GFN1-xTB (tight binding) run on InGa3Al2P6 (P-4m2, no. 115), -1% (110) biaxial strain finished: volume per atom = 22.4 Å3/atom
r²SCAN run on HZO (HfZrO4) (Pc, no. 7), +1.6% (001) biaxial strain finished: volume per atom = 11.4 Å3/atom
GGA-PBE run on V3Ni3Sb4 (I-4, no. 82) finished: volume per atom = 17.3 Å3/atom
SevenNet-l3i5 (machine-learned potential) run on ZnAg2Sn (Fm-3m, no. 225) finished: volume per atom = 19.5 Å3/atom
ADP (force field) run on ZrNb3 (Cmmm, no. 65), -2.4% (001) biaxial strain (remark: doubtful: it relaxed to a cell whose proportions differ from the given one's by over 8%) finished: volume per atom = 18.5 Å3/atom
rev-vdW-DF2 run on Sb2IrCoO6 (P4mm, no. 99) finished: volume per atom = 12.0 Å3/atom
GGA-PBE run on InFe2GaO6 (P-3m1, no. 164), +0.75% (10-10) biaxial strain finished: volume per atom = 11.5 Å3/atom
rev-vdW-DF2 run on TaSnPt2Se8 (P2/m) finished: volume per atom = 22.9 Å3/atom
r²SCAN+rVV10 run on HfZrSi2O8 (Pmmm, no. 47) finished: volume per atom = 10.4 Å3/atom
r²SCAN run on TiGe2O6 (C2, no. 5) finished: volume per atom = 15.1 Å3/atom
GGA-PBE run on La8NiAl3 (P6_3mc, no. 186) finished: volume per atom = 29.5 Å3/atom
LDA run on GaAlP2 (R3m, no. 160) finished: volume per atom = 20.3 Å3/atom